TaZrSi2Te2 (#74)
functional: r²SCAN+rVV10
mean atomic volume: 21.8 Å³/atom

gallium antimonide
functional: AM05
mean atomic volume: 28.8 Å³/atom

ordered Hg0.5Mg0.5Se (#26), biaxial ε∥ = +2.4%, (001) plane
functional: HSE06 hybrid DFT
maximum first-shell Hg–neighbour separation r_max: 2.700 angstrom
strain along the (001) plane normal: -1.963 %

Ru2LaSb2 (#139)
functional: MS-PBEl
N(E) within ~0.2 eV of EF: 0.439 states/eV per atom